DFT results

Q: What does rev-vdW-DF2 give for the splitting of surface-bound HCOOH into surface-bound HCOO and one H adatom on Ru(10-15) with C6H5C2H5 preadsorbed at an areal density of 1.8 nm⁻² (1.69 nm² cell, PhEt: ethylbenzene) (remark: this method missed its lab check on clean surfaces' barriers; any barrier to entering the layer is left out)?
A: The apparent activation energy relative to the gas-phase reactant is -0.76 eV.

Q: What does RPBE//rev-vdW-DF2 give for the reaction AlH(CH3)2* → AlH(CH3)* + CH3* on Al/Ni-terminated NiAl(110) precovered with 2.4 (Cp) per nm² (1.64 nm² cell) (remark: the search may have missed a lower arrangement of the layer; any barrier to entering the layer is left out)?
A: The apparent activation energy relative to the gas-phase reactant is 0.10 eV.